Calculated properties

| Compound | Symmetry | Case | Method | Remark | ²⁹Si A-tensor principal component of least magnitude [MHz] | ²⁹Si A-tensor principal component of second-largest magnitude [MHz] | Largest-magnitude principal component of A(²⁹Si) [MHz] |
|---|---|---|---|---|---|---|---|
| diamond cubic Si | - | pair made of a substitutional Sb dopant and a substitutional S dopant (Sb(Si)–S(Si)), charge 0, spin 1/2, about C3v symmetry, nucleus: Si with 1 S at 2.31 Å and 3 Si at 2.33 to 2.35 Å, with the most spin, mean of 3 alike | DFT-HSE06 | the cell is far too small for this state; the isotropic part lacks core polarization | -18.0 | -18.4 | -45.4 |
| 4H-SiC | - | pair made of S replacing C and N replacing C (S(C)–N(C)), 4H polytype, charge 0, spin 1/2, on the hexagonal site of C and the quasi-cubic site of C, about Cs symmetry, nucleus: Si with 4 C at 1.88 to 1.90 Å, 2.75 Å from the atom with the most spin | DFT-HSE06 | probably depends on the cell's size; rough, as it's sensitive to the k-mesh; the isotropic part lacks core polarization | -23.9 | -24.0 | -29.4 |
| β-Si3N4 | P6_3/m | vanadium replacing Si, charge 0, spin 1/2, about Cs symmetry, nucleus: Si with 4 N at 1.71 to 1.74 Å, 3.01 Å from the atom with the most spin | DFT-HSE06 | the isotropic part lacks core polarization | -22.6 | -23.0 | -27.6 |
| alpha-quartz SiO2 | - | pair made of S replacing O and Hf replacing Si (S(O)–Hf(Si)), charge +3, spin 1/2, about C1 symmetry, nucleus: Si with 3 O at 1.59 Å and 1 S at 2.34 Å, 2.34 Å from the atom with the most spin | DFT-HSE06 | the isotropic part lacks core polarization | 19.0 | 19.6 | 21.4 |
| zircon-type HfSiO4 | - | Fe replacing Hf (Fe(Hf)), charge -2, spin 2, about D2d symmetry, nucleus: Si with 4 O at 1.60 to 1.64 Å, 3.6 Å from the atom with the most spin, mean of 4 alike | DFT-HSE06 | the isotropic part lacks core polarization | -2.00 | -2.14 | -3.41 |